| crystal | symmetry | method | result |
|---|---|---|---|
| GaIrSc | Pnma | r²SCAN | worst-axis ρ_0λ 33.5 ×10⁻¹⁶ Ω m² |
| Rb5ClF4 | C2/m | HSE06 | computed smallest direct band-gap energy E_g,dir 6.54 eV; computed band-gap energy (incl. SOC) 6.54 eV |
| In3TeSe3 | R-3 | HSE06 | computed E_g 0.00 eV |
| natrochalcite-type Mo2Ni2NaO10H3 | - | r²SCAN+U shifted to the HSE06 gap | long-wavelength refractive index 1.96; high-frequency dielectric constant 3.86; refractive index at 589 nm 2.01; long-wavelength birefringence 0.097; birefringence at 589 nm 0.105; V-number 28 |